Calculated properties

Q: What does r2SCAN+D3(BJ) give for Ca2N (space group No. 166)?
A: The lowest Γ-point phonon frequency excluding acoustic modes (imaginary reported as negative) is 175.5 cm-1.

Q: What does MACE-MPA-0 (machine-learned potential) give for ZnSrSi2O6 (space group No. 148)?
A: The lowest Γ-point phonon frequency excluding acoustic modes (imaginary reported as negative) is 96.13 cm-1.

Task: estimate the MACE-MPA-0 (machine-learned potential) result for Ir6CrTa (space group No. 123).
Answer: lowest Γ-point phonon frequency excluding acoustic modes (imaginary reported as negative) 107.7 cm-1

Q: What does PBEsol give for CsIO3 (space group No. 160) ((0001) biaxial strain, ε = -1.6%)?
A: The lowest Γ-point phonon frequency excluding acoustic modes (imaginary reported as negative) is 82.50 cm-1.

Task: estimate the PET-OMat-S (machine-learned potential) result for TaLuO4 (space group No. 88).
Answer: lowest Γ-point phonon frequency excluding acoustic modes (imaginary reported as negative) 75.87 cm-1

Q: What does EAM (force field) give for Pd2Co5 (space group No. 12)?
A: The lowest Γ-point phonon frequency excluding acoustic modes (imaginary reported as negative) is 103.2 cm-1.

Q: What does MACE-MPA-0 (machine-learned potential) give for Au4Cu3Hg (space group I4/mmm)?
A: The lowest Γ-point phonon frequency excluding acoustic modes (imaginary reported as negative) is 53.07 cm-1.

Q: What does SevenNet-0 (machine-learned potential) give for NbFeSr2O6 (space group No. 12) (remark: not the ground state)?
A: The lowest Γ-point phonon frequency excluding acoustic modes (imaginary reported as negative) is 27.47 cm-1.

Task: estimate the PBEsol result for Rh3Li2NaTe6 (space group No. 148).
Answer: lowest Γ-point phonon frequency excluding acoustic modes (imaginary reported as negative) 70.03 cm-1

Task: estimate the PET-MAD-S 1.6 (machine-learned potential) result for In3CuAs2S2 (space group No. 115).
Answer: lowest Γ-point phonon frequency excluding acoustic modes (imaginary reported as negative) 50.34 cm-1

Q: What does PET-MAD-S 1.6 (machine-learned potential) give for Pt3Ti2 (space group No. 63)?
A: The lowest Γ-point phonon frequency excluding acoustic modes (imaginary reported as negative) is 56.39 cm-1.

Q: What does PBEsol give for Ga2La4O (space group No. 139)?
A: The lowest Γ-point phonon frequency excluding acoustic modes (imaginary reported as negative) is 24.48 cm-1.

Task: estimate the PBEsol result for Al6Pt5 (space group No. 71).
Answer: lowest Γ-point phonon frequency excluding acoustic modes (imaginary reported as negative) 58.81 cm-1

Q: What does r2SCAN give for Sn2CuAuPd4 (space group No. 47) ((001) biaxial strain, ε = -1.5%)?
A: The lowest Γ-point phonon frequency excluding acoustic modes (imaginary reported as negative) is 48.94 cm-1.

Q: What does MACE-MPA-0 (machine-learned potential) give for ZnPt4Sc5 (space group No. 123)?
A: The lowest Γ-point phonon frequency excluding acoustic modes (imaginary reported as negative) is 43.44 cm-1.

Task: estimate the PBEsol result for CoRhCaP2 (space group No. 119).
Answer: lowest Γ-point phonon frequency excluding acoustic modes (imaginary reported as negative) 139.3 cm-1